{"compound": "vacancy-ordered double perovskite potassium hexabromopalladate(IV)", "method": "r²SCAN+rVV10", "electron density-of-states effective mass [m0]": 0.83, "electron effective mass in the lightest direction [m0]": 0.418, "maximum directional electron effective mass [m0]": 0.418, "vertical energy gap from the conduction band edge to the next band up [eV]": 1.29, "hole DOS mass [m0]": 5.384, "hole effective mass in the lightest direction [m0]": 1.31}
{"compound": "AsSeI", "space_group": "P21/c", "method": "r²SCAN+rVV10", "electron density-of-states effective mass [m0]": 0.91, "electron effective mass in the lightest direction [m0]": 0.36, "maximum directional electron effective mass [m0]": 1.35, "vertical energy gap from the conduction band edge to the next band up [eV]": 0.01, "hole DOS mass [m0]": 3.40, "hole effective mass in the lightest direction [m0]": 1.49}